Calculated properties

TiN (titanium mononitride) (Fm-3m), point defect P_i, most stable site, P takes a site of N and pushes that atom out, P next to 6 Ti and 2 N, host N displaced off the lattice sites / r²SCAN / vibrational energy ħω of P in the fixed host (lowest of three modes): 52 meV / vibrational energy ħω of P in the fixed host (middle of three modes): 59 meV / vibrational energy ħω of P in the fixed host (highest of three modes): 61 meV